DFT results

Task: estimate the DFT-PBEsol result for TiAg5 (P4/mmm).
Answer: volume per atom 16.5 A^3/atom